First-principles data

formula	system	theory	remark	result
α-cristobalite SiO2(101) with a single-silanol density of 4.9 nm⁻²	band of the rock of CH3 bonded to C (mixed with the rock of CH2 bonded to C and N; the highest in wavenumber of 3 such; one mode per cell) at the reacting site after the step O-H* + SiMe3(NEt2) → O-SiMe2(NEt2)* + CH4, 1.6 nm² cell	rev-vdW-DF2	not checked against measurements; the product may have lower forms	I_IR per cell (E ⊥ surface) 0.8 km/mol
hydroxylated α-Al2O3(0001), with 15.3 bridging OH per nm²	band of the bend of OH bonded to two Al (the 3rd highest in wavenumber of 3 such; one mode per cell) at the reacting site before the step O-H* + SiPh(OMe)3 → O-SiPh(OMe)2* + MeOH, 1.4 nm² cell	DFT-PBEsol	not checked against measurements; less sure, as it couples to atoms that were held; rough, from few k-points	in-plane IR intensity per cell (x + y) 630 km/mol
(0001) face of beta-Si3N4 carrying 6.0 NH2 sites and 6.0 NH sites per nm²	band of the rock of CH3 bonded to Si (the higher in wavenumber of 2 such; 2 modes per cell) at the reacting site after the step N-H* + SiMe2(NMe2)2 → N-SiMe2(NMe2)* + HNMe2, 1.5 nm² cell	r2SCAN+rVV10	not checked against measurements; the product may have lower forms	I_IR per cell (E ⊥ surface) 1.3 km/mol
clean Mo(110)	band of the skeletal bend at CH bonded to two C and two Mo (mixed with the skeletal bend at CH bonded to two C and Mo; the lower in wavenumber of 2 such; one mode per cell) at the reacting site after the step C5H5* → C5H4* + H* (earlier: Cp is adsorbed alone), 1.1 nm² cell	r2SCAN+rVV10	not checked against measurements; the product may have lower forms	I_IR per cell (E ⊥ surface) 0.0 km/mol
hydroxylated (-111) face of monoclinic-phase HfO2 with singly coordinated OH at 2.3 nm⁻² and bridging OH at 2.3 nm⁻²	band of the bend of OH bonded to Hf (one mode per cell) at the reacting site before the step O-H* + TiCl4 → O-TiCl3* + HCl, 1.3 nm² cell	r2SCAN+rVV10	not checked against measurements	I_IR per cell (E ⊥ surface) 23 km/mol
(0001) face of 4H-SiC with each surface silicon capped by a single hydrogen atom	band of the Si-H stretch of SiH bonded to three C (5 modes per cell) at the reacting site before the step Si-H* + Hf(NMe2)4 → Si-Hf(NMe2)3* + HNMe2, 1.0 nm² cell	rev-vdW-DF2	not checked against measurements	I_IR per cell (E ⊥ surface) 74 km/mol
a-InGaZnO4 with 6.9 surface OH sites per nm²	band of the Ga-O stretch of OH bonded to Ga (the higher in wavenumber of 2 such; one mode per cell) at the reacting site after the step O-ZrCl3* + H2O → O-ZrCl2(OH)* + HCl (earlier: ZrCl4 binds at O-H and loses Cl as HCl), 1.2 nm² cell	DFT-PBEsol	not checked against measurements; one small patch, and a learned potential made the glass; other bonds also changed, which the equation doesn't show; the product may have lower forms	I_IR per cell (E ⊥ surface) 2.6 km/mol
otherwise H-terminated Si(001)-2×1	band of the Si-H stretch of SiH bonded to three Si (one mode per cell) at the reacting site after the step Ge2H6(g) → Ge2H5* + H* (at the two atoms of one dimer (bare Si and bare Si)), 2.4 nm² cell	DFT-PBEsol	not checked against measurements; the product may have lower forms; rough, from few k-points	in-plane IR intensity per cell (x + y) 7.1 km/mol
pristine Cu2O(111)	band of the Cu-O stretch of O bonded to three Cu and Hf (mixed with the symmetric Hf-O stretch of O bonded to three Cu and Hf; the higher in wavenumber of 2 such; one mode per cell) at the reacting site after the step HfCl4 → HfCl3* + Cl*, 1.2 nm² cell	r2SCAN+rVV10	not checked against measurements; another termination may be more stable; the product may have lower forms	I_IR per cell (E ⊥ surface) 71 km/mol
zinc-blende ZnS(110) with 1 ML of H2S (one per surface Zn), one-third dissociated into SH and H	band of the less bonded S-H stretch of hydrogen-bonded SH2 bonded to Zn (the lower in wavenumber of 2 such; one mode per cell) at the reacting site after the step S-H* + SiMe3(NMe2) → S-SiMe3* + HNMe2, 1.2 nm² cell	DFT-PBEsol	not checked against measurements; the product may have lower forms	I_IR per cell (E ⊥ surface) 20 km/mol
(NH2 + H)/AlN(10-10) at full coverage (one NH2 atop each surface Al, one H atop each surface N)	band of the torsion of NH2 bonded to Al (mixed with the wag of NH2 bonded to Al; one mode per cell) at the reacting site after the step N-H* + N-Hf(NH2)3* → (N)2Hf(NH2)2* + NH3 (earlier: HfCl4 binds at N-H and loses Cl as HCl, then NH3 replaces the grafted group's Cl with NH2, releasing HCl (three times)), 0.9 nm² cell	rev-vdW-DF2	not checked against measurements; the product may have lower forms; less sure, as it couples to atoms that were held	I_IR per cell (E ⊥ surface) 5.0 km/mol
clean Al(111)	band of the antisymmetric C-H stretch of CH3 bonded to Si (6 modes per cell) at the reacting site before the step SiMe3* → SiMe2* + Me* (earlier: SiMe3(NMe2) dissociates at its bond to NMe2), 1.1 nm² cell	DFT-PBEsol	not checked against measurements	I_IR per cell (E ⊥ surface) 15 km/mol
clean Si0.25Ge0.75(001)-(2×1) surface	band of the Si-Si stretch of SiH bonded to two Cl and Si (mixed with the symmetric Si-Cl stretch of Cl bonded to Si; motion of the slab's own bonds; one mode per cell) at the reacting site after the step SiH2Cl2(g) → SiHCl2* + H* (at the two atoms of one dimer (bare Si and bare Si)), 2.5 nm² cell	r2SCAN+rVV10	not checked against measurements; the product may have lower forms	I_IR per cell (E ⊥ surface) 6.0 km/mol
bare Ir(111)	band of the C-H stretch of CH bonded to two C and Pt (2 modes per cell) at the reacting site after the step Pt(MeCp)Me3 → Pt(MeCp)Me2* + Me*, 1.0 nm² cell	r2SCAN+rVV10	not checked against measurements; other bonds also changed, which the equation doesn't show; the product may have lower forms	I_IR per cell (E ⊥ surface) 1.6 km/mol
OH-terminated monoclinic ZrO2(001) (7.5 bridging OH nm⁻²)	band of the antisymmetric Zr-O stretch of OH bonded to two Zr (2 modes per cell) at the reacting site after the step O-H* + HfCl4 → O-HfCl3* + HCl, 1.1 nm² cell	r2SCAN+rVV10	not checked against measurements; the product may have lower forms; less sure, as it couples to atoms that were held	I_IR per cell (E ⊥ surface) 13 km/mol
hydroxylated hexagonal La2O3(0001), with 10.0 OH per nm²	band of the bend of OH bonded to two La and Mo (mixed with the Mo-O stretch of O bonded to La and Mo; the higher in wavenumber of 2 such; one mode per cell) at the reacting site after the step O-H* + MoO2Cl2 → O-MoO2Cl* + HCl, 1.2 nm² cell	rev-vdW-DF2	not checked against measurements; one of several forms of this termination; the product may have lower forms	I_IR per cell (E ⊥ surface) 7.7 km/mol
bare Ge(100), with buckled dimers (p(2×2))	band of the C-H stretch of CH2 bonded to C and N (the lower in wavenumber of 2 such; one mode per cell) at the reacting site after the step Hf(NEtMe)4 → Hf(NEtMe)3* + NEtMe*, 1.3 nm² cell	r2SCAN+rVV10	not checked against measurements; the product may have lower forms	I_IR per cell (E ⊥ surface) 15 km/mol
Ru(0001), with a quarter layer of O in hcp hollows (2×2)	band of the skeletal bend at CH bonded to two C and Pt (mixed with the symmetric Pt-C stretch of CH3 bonded to Pt; the higher in wavenumber of 2 such; one mode per cell) at the reacting site after the step Pt(MeCp)Me3 → Pt(MeCp)Me2* + Me*, 1.0 nm² cell	r2SCAN+rVV10	not checked against measurements; the product may have lower forms	I_IR per cell (E ⊥ surface) 1.0 km/mol
clean W(110)	band of the symmetric W-O stretch of O bonded to Mo and three W (one mode per cell) at the reacting site after the step MoO2Cl* → MoO2* + Cl* (earlier: MoO2Cl2 dissociates at its bond to Cl), 1.1 nm² cell	DFT-PBEsol	not checked against measurements; other bonds also changed, which the equation doesn't show; the product may have lower forms	I_IR per cell (E ⊥ surface) 1.0 km/mol
clean Rh(111)	band of the symmetric Rh-Si stretch of Si bonded to three Rh (one mode per cell) at the reacting site after the step SiH3* → SiH2* + H* (earlier: SiH4 dissociates at its bond to H), 1.0 nm² cell	DFT-PBEsol	not checked against measurements; two H had left the Si atom beforehand, which the equation doesn't show; the product may have lower forms	I_IR per cell (E ⊥ surface) 0.1 km/mol
clean Au(111)	band of the antisymmetric N-C stretch of CH3 bonded to N (mixed with the rock of CH3 bonded to N; one mode per cell) at the reacting site after the step SiMe3(NMe2) → SiMe3* + NMe2*, 1.2 nm² cell	DFT-PBEsol	not checked against measurements; the real surface's full reconstruction is left out; the product may have lower forms	I_IR per cell (E ⊥ surface) 0.0 km/mol